Calculated properties

the gas-phase dissociative electron attachment e⁻ + BMe2(acac) → BMe2 + acac⁻, acac: acetylacetonato; PBE0-D3(BJ)//ωB97X-D3(BJ) (remark: not checked against measurements); 0 K thermochemical threshold energy: 2.80 eV
3C-carborundum [F-43m], Mg substitutional on C (Mg_C), neutral, off-site Mg, vacancy–interstitial-like, defect concentration 1×10²⁰ cm⁻³; HSE06 (partly with r²SCAN force constants) + T-matrix and Boltzmann transport (remark: the same calculation in r2SCAN missed its lab check; may not be converged in the phonon mesh; from a small supercell, whose images affect the defect strongly); phonon thermal conductivity at 300 K with the defect's mass mismatch but unchanged force constants: 481 W m-1 K-1; κL (300 K, defect IFC perturbation only): 189 W m-1 K-1
bixbyite (Ia-3) In2O3 with a hydroxylated (111) face carrying bridging OH at an areal density of 3.4 nm⁻², surface O atom (bonded to 3 In, and to Ga of the adsorbate; 0.4 Å below the adsorbate-free surface's top heavy atom) beside the adsorbed product of the step O-H* + GaEt3 → O-GaEt2* + C2H6, surface coverage 0.56 nm⁻²; PBEsol ΔSCF on r²SCAN+rVV10 geometries (remark: its lab check passed, but had no case like this; the product may have lower forms); EB(O 1s) (adsorbate-free surface E_vac = 0, calibrated to one experimental line): 534.30 eV; O 1s BE shift from the substrate signal: 0.25 eV
titanium-doped Hf0.5Zr0.5O2 in the polar Pca2_1 phase, Ti on 12.5% of cation sites, in-plane lattice fixed to the polar phase's (001) plane at +2% biaxial strain, most stable orientation of this phase, one Hf14Zr14Ti4O64 special quasirandom structure; HSE06 on r²SCAN+rVV10 geometries (remark: not checked against measurements); calculated bandgap (counting any defect levels): 4.7 eV
Nb3Al (triniobium aluminide) [Pm-3n], unsupported 1.76-nm-thick nanosheet with (100) faces, made, 13 atomic layers, both faces Al/Nb-terminated, 300 K, current along the more conductive in-plane <100> axis, by projection on atomic spheres; r²SCAN (remark: magnetic here, unlike the bulk, perhaps spuriously; functionals differ widely on its moments); proportion of the total ballistic conductance G_bal on the Al and Nb atoms of plane 13 from the top: 8.0 %
InAlP2 [P-4m2], Sr substitutional on Al (Sr_Al); HSE06 (remark: not checked against measurements); (-/0) level relative to the valence band maximum: 0.35 eV; (-/0) level's depth below the conduction band minimum: 1.92 eV
amorphous InGaZnO4 with a low mass density of 4.75 g cm⁻³, mean spectrum of 8 random O atoms, undefected host, quenched structure no. 8, broadening width 1 eV, energies corrected to reproduce the experimental peak in ZnO; r²SCAN with half a core hole (remark: such values missed their lab check; a learned potential made the glass); oxygen K-edge XAS onset (0.25 Mb cross-section threshold): 531.52 eV; absorption-weighted mean photon energy ⟨E⟩ at the O K edge from 528 to 548 eV: 538.79 eV; photon energy hν of the single maximum in the O K-edge photoabsorption cross-section: 538.1 eV
reaction SiCl4* → SiCl3* + Cl* on Si-terminated PtSi(011) (axes b < a < c) precovered with 3.8 CH2CHCH2 per nm², supercell area of 1.58 nm²; harmonic transition-state theory on RPBE//rev-vdW-DF2 (remark: the barrier may be too high, as the path starts above the reactants' lowest state; the barrier may be too low, as DFT didn't follow the whole path; may be too fast, as any rise to the separated fragments isn't counted); common logarithm of the reaction probability per surface collision from the gas phase at 300 °C, layer blocking not included: -13.0
MgZnO2 [Pmc21], P on O's site, an ordered alloy, on the 2a site with 2 Mg + 2 Zn neighbours at a mean 1.98 Å; DD-RSH-CAM (remark: this method missed its lab check on levels); photoluminescence linewidth at 300 K for recombination of a valence-band hole with the defect in charge state -1: 0.58 eV
In-Ga-Zn oxide (amorphous, 2:1:3 metal atomic ratio), O atom (bonded to 2 Ga and 1 Zn; to 1 Ga and 2 Zn without the defect; 3.24 Å from the defect) at interstitial H (charge -1; as a hydroxyl; nearest metals Ga at 2.3 Å, Zn at 2.6 Å, Ga at 2.6 Å, In at 2.8 Å and In at 2.8 Å); HSE06 on r²SCAN geometries (remark: such values missed their lab check; a learned potential made the glass; metals trap two of the electrons, and in HSE06 such forms are almost never as stable as charge +1; includes a lasting rearrangement of the glass); ¹⁷O quadrupolar coupling constant C_Q: 6.03 MHz
the reaction cyclo[C(CH3)CCCHCH(O)]* → cyclo[C(CH2)CCCHCH(O)]* + H* on Ir(100); optB88-vdW//rev-vdW-DF2 (remark: not checked against measurements); ΔrE for separately adsorbed species: 0.02 eV
In-Ga-Zn oxide (amorphous, 10:1:1 metal atomic ratio), Ga atom (bonded to 4 O; 3.18 Å from the defect) at interstitial H (charge -1; as H on metal; nearest metals In at 1.8 Å, In at 2.8 Å, Zn at 2.9 Å, Ga at 3.2 Å and In at 3.2 Å); r²SCAN (remark: not checked against measurements; a learned potential made the glass; usually not the lowest form at this charge; includes a lasting rearrangement of the glass; without the cell's charged background, about 0.2 eV higher per unit of positive charge; with the core hole its sign may differ); Ga 1s BE shift (initial state only) vs. mean Ga BE of the defect-free film: -0.33 eV; initial-state Ga 1s core-level binding energy shift relative to the same atom in the defect-free structure: -0.21 eV
surface step Ru(acac)3* + H* → Ru(acac)2* + Hacac* on the ruthenium (10-11) surface, Hacac: acetylacetone (enol), acac: acetylacetonate; harmonic transition-state theory on rev-vdW-DF2 (remark: this method missed its lab check on barriers; close to its periodic image, so may depend on the cell's size; the saddle is only one stage's, and another may be higher; the barrier may be far too high, as the path may not begin at the reactant's lowest pose; DFT didn't follow the whole path); log10 of the forward rate coefficient in s⁻¹ per surface site at 200 °C, for unit coverages of the reactants: -2.8; log10 of the forward rate coefficient in s⁻¹ per surface site at 300 °C, for unit coverages of the reactants: 0.0; log10 of the forward rate coefficient in s⁻¹ per surface site at 400 °C, for unit coverages of the reactants: 2.0; log10 of the reverse rate coefficient in s⁻¹ per surface site at 300 °C, for unit coverages of the reacting species: 0.9
pristine Pt(111) surface, reaction O2 → O* + O* (dissociative adsorption), 1.07 nm² supercell; rev-vdW-DF2//r²SCAN+rVV10 (remark: not checked against measurements; its electronic state is in doubt); energy of adsorption before reaction, with negative values for bound states: -0.72 eV; E(product) − E(separated reactants): -0.74 eV; reaction energy for the lowest-energy site found, from separated reactants to product: -2.26 eV
bare InP(110), etch step *PH + HCl(g) → Cl (on 1 In) + *PH-H (HCl splitting its H-Cl bond; once the site has reacted with 1 HCl), 1.47 nm² cell; r²SCAN+rVV10 (remark: not checked against measurements; a barrierless path may exist); activation energy from the adsorbed state: 0.84 eV; ΔETS vs. isolated reactants: -0.05 eV; reverse activation energy: 0.51 eV
Si(100)-(2×1), with one NH2 and one H on each dimer, and every NH2 on the same side of the row, F atom (bonded to Si; 1.6 Å above the adsorbate-free surface's top heavy atom) of intact adsorbed SiF4, coverage 0.85 per nm²; PBEsol ΔSCF on r²SCAN+rVV10 geometries (remark: not checked against measurements); F 1s binding energy shift relative to F bonded to Si in gas-phase SiF4: -4.43 eV
amorphous Ta48N12O40, melt-quenched; LDA on PBEsol geometries (remark: not fully relaxed; a learned potential made the glass); Fermi-level density of states: 0.31 states/(eV atom)
near-interface O vacancy with added NH, for a-Al2O3 on a-InGaZnO4, z = 0.2 Å into amorphous InGaZnO4, with z = 0 at interface 1; HSE06 (remark: one site in one model; the passivant doesn't stay bonded at the defect); total spin magnetic moment (q = +5): 1 Bohr magnetons; maximum Hirshfeld spin moment on a single atom (N), charge state +5: 0.50 Bohr magnetons
clean (10-10) surface of AlN, surface Al atom (bonded to H and 3 N; level with the adsorbate-free surface's top heavy atom) beside intact adsorbed SiHCl3, surface coverage 1.08 nm⁻²; HSE06 ΔSCF on r²SCAN+rVV10 geometries (remark: its lab check passed, but had no case like this; partly dissociated, with a bond stretched by over 18%; at best metastable, as a reacted form is lower); Al 2p3/2 BE shift from the substrate signal: 1.24 eV
m-hafnium dioxide, Ba–S defect pair (Ba_Hf–S_O), q = +1, S = 1/2, 3-fold coordinated O site with a mean Hf–O distance of 2.08 Å, approximate C1 symmetry; PBEsol on HSE06 geometries (remark: this charge is never the stable one); total barium spin population: 0.03 electrons; total hafnium spin population: 0.03 electrons; total oxygen spin population: 0.49 electrons; total sulfur spin population: 0.45 electrons
gaseous MnEt(CO)4, name: tetracarbonyl(ethyl)manganese; G0W0@ωB97X-D3(BJ)//ωB97X-D3(BJ) (remark: not checked against measurements); IE of occupied level 1, numbered from the top with degenerate levels merged: 8.1 eV; IE of occupied level 2, numbered from the top with degenerate levels merged: 8.3 eV; IE of occupied level 3, numbered from the top with degenerate levels merged: 8.5 eV; IE of occupied level 4, numbered from the top with degenerate levels merged: 9.0 eV; IE of occupied level 5, numbered from the top with degenerate levels merged: 12.9 eV; IE of occupied level 6, numbered from the top with degenerate levels merged: 13.8 eV
the reaction CH3CH2I* → C2H5* + I* on Rh(111) precovered with 1.9 (MeCp) per nm², 1.57 nm² cell; harmonic transition-state theory on RPBE//rev-vdW-DF2 (remark: the reactant is unbound in this method, so this means little); lg(k_fwd/s⁻¹) at 200 °C: 8.1; lg(k_fwd/s⁻¹) at 300 °C: 9.0; lg(k_fwd/s⁻¹) at 400 °C: 9.6
wet-etch step in which H3PO4 in water breaks the Si-O bond of the SiO2 cluster model SiF3-OSiH3, with 4 extra explicit water molecules and 1 M etchant, via an associative route other than the lowest route identified; ωB97M-V/C-PCM//B3LYP-D4 (remark: this method missed its lab check); overall free-energy barrier ΔG‡ (25 °C, largest climb from the reactants or any earlier minimum): 55.5 kJ mol⁻¹
sapphire (aluminium oxide), Mg–Zn defect pair (Mg_Al–Zn_Al), charge +1, spin 3/2, about C1 symmetry, nucleus: O with 3 Al at 1.88 to 2.05 Å, 6.18 Å from the atom with the most spin; HSE06; principal component of A(¹⁷O) with the smallest absolute value: 21.7 MHz; principal component of A(¹⁷O) with the second-largest magnitude: 21.8 MHz; largest-magnitude principal value of the ¹⁷O hyperfine tensor: -84.4 MHz; core-polarization contribution to the ¹⁷O isotropic hyperfine coupling constant: 29.8 MHz
porous organosilicate glass (SiCOH) with two methyl groups to three Si (modelled as Si27C18O45H54), reaction Si-CH3 + CH3OH → Si-OCH3 + CH4 of one molecule with one Si-CH3 bond, at one 1.84 Å bond picked for a low transition state, with the attacked Si bonded to 3 O and 1 C, and the leaving C to 3 H and 1 Si at angles of 111°, 111° and 112° to the bond, in the product; r²SCAN+rVV10 (remark: the glass is a bond-switching model); r(Si_attacked–O_molecule): 1.62 angstrom
transition state of the gas-phase protolysis Pt(MeCp)(CH3)3 + CH3C(O)OH → Pt(CH3C(O)O)(CH3)3 + MeCpH, singlet path; MeCpH: 1-methylcyclopentadiene; ωB97X-D3(BJ); H···C separation in the nascent bond: 1.41 angstrom; Mayer bond index for the forming H-C bond: 0.48
zinc-blende ZnS [F-43m], Ag on Zn's site next to interstitial H, in its lowest form at each charge; r²SCAN (remark: the pair may not be bound; not checked against measurements); (2-/0) level relative to the valence band maximum: 2.50 eV; d(ET − EV)/dp, 0/-2 level: -9 meV/GPa; rate of change with pressure of EC − ET for the (0/-2) level: 68 meV/GPa
atomic Zn on a single SnS2 sheet (1T polytype, isolated adatom); r²SCAN+rVV10 (remark: this method missed its lab check on metal adatoms); E_ads (vs. isolated atom, negative = bound): -1.187 eV
CH3OH adsorbed on Mo(110) already carrying 3.6 PF3 adsorbates per square nanometre, supercell area of 1.12 nm²; rev-vdW-DF2 (remark: this method missed its lab check on clean surfaces); adsorption energy (negative values indicate binding): -1.20 eV; E_ads − E_ads(clean surface), positive if weaker: -0.36 eV
splitting of chemisorbed C2H6 into adsorbed C2H5 and a hydrogen adatom on Al-terminated Ni2Al3(10-11); harmonic transition-state theory on RPBE//rev-vdW-DF2; lg(k_fwd/s⁻¹) at 200 °C: -0.6; lg(k_fwd/s⁻¹) at 300 °C: 1.4; lg(k_fwd/s⁻¹) at 400 °C: 2.8; log10 of the reverse rate coefficient in s⁻¹ per surface site at 300 °C, for unit coverages of the reacting species: 0.0; log₁₀ of the surface reaction probability per collision from the gas phase at 300 °C: -13.2
P on Si's site near the interface of nitrided SiO2 on the polar faces of 4H-SiC, d = 0.7 Å into 4H-SiC, interface 1, 4H-SiC (0001) (Si face)/nitrided SiO2; r²SCAN (remark: one site in one model; shallow levels aren't counted); stable charge state across the 4H-SiC band gap: 1 e
gaseous GeMe2(NH2)2, name: diaminodimethylgermane; binary-encounter-Bethe (BEB) theory on G0W0 levels//ωB97X-D3(BJ) (remark: this method missed its lab check); peak electron-impact TICS: 15.7 Å²